Compound; Space group; Theory; Remark; Bulk over shear modulus; Longitudinal sound speed [km/s]; Transverse sound speed [km/s]; Mean sound speed [km/s]; Debye temperature [K]; Minimum lattice thermal conductivity [W/(m K)]
tetragonal Mn₂FeZnC; P4/mmm, No. 123; r2SCAN; metallic, and in good metals electrons carry most of the heat; 1.77; 5.89; 3.34; 3.71; 484; 1.3
tetragonal Sr₂Pd₃ZnSi₄; P4̄m2, No. 115; r2SCAN; metallic, and in good metals electrons carry most of the heat; 2.23; 5.10; 2.70; 3.02; 339; 0.83
MgRhIrGa; F-43m; r2SCAN; metallic, and in good metals electrons carry most of the heat; 1.90; 5.31; 2.95; 3.29; 407; 1.1
SrGe2S5; Fd-3m; r²SCAN+rVV10; -; 1.91; 4.39; 2.44; 2.72; 278; 0.61
tetragonal Hf₃NbFe₄; P4/mmm, No. 123; r2SCAN; metallic, and in good metals electrons carry most of the heat; 2.19; 4.75; 2.53; 2.82; 339; 0.89
rhombohedral Ba₂PtGa; R3m, No. 160; r²SCAN+rVV10; metallic, and in good metals electrons carry most of the heat; 3.24; 1.96; 0.91; 1.03; 92; 0.19
tetragonal Zr₂MnPd; P4/mmm, No. 123; r2SCAN; metallic, and in good metals electrons carry most of the heat; 2.52; 4.64; 2.36; 2.65; 297; 0.74
tetragonal La₂Pd₃AgGa₄; P4̄m2, No. 115; r2SCAN; metallic, and in good metals electrons carry most of the heat; 5.43; 3.94; 1.51; 1.72; 188; 0.53